HfO₂ (amorphous, 6.7 surface F per nm²), tricarbonyl(trimethylenemethane)ruthenium adsorbed on a full inhibitor layer of butanethiol (bound by BuSH + F* → C4H9S* + HF; 4.2 per nm²), A = 1.19 nm², P = 10 Pa | transition-state theory on ωB97M-V//r2SCAN+rVV10 (remark: not checked against measurements; one patch of a glass that a learned potential made; the slab has a lower form; with estimated vibrations) | log10 θeq of the intact molecule at 250 °C, neglecting reactions: -7.1
SiO₂ (amorphous, 4.1 surface F per nm²), reaction Hf(NEtMe)4 → Hf(NEtMe)3* + NEtMe* (opening one of the surface's Si-O bonds; Hf(NEtMe)4 = tetrakis(ethylmethylamido)hafnium), A = 1.45 nm² per cell | HSE06-D3(BJ)//r2SCAN+rVV10 (remark: not checked against measurements; one patch of a glass that a learned potential made; the slab has a lower form) | E(adsorbed products) − E(separated reactants), with the surface annealed: -1.90 eV